DFT-r2SCAN predicts that magnesium on the aluminum sublattice at the Al-core 30° Shockley partial dislocation in AlSb (space group F-43m) (Burgers vector 1/6⟨112⟩, line along ⟨110⟩, glide plane (111), core structure: glide set, with its core atoms paired along the line, one defect per 17.5 Å of line) has a distance between magnesium and its closest atom in the bulk, charge -1 of 2.76 angstrom and a Lowdin charge of Mg, bulk defect in charge state -1 of 1.36 e.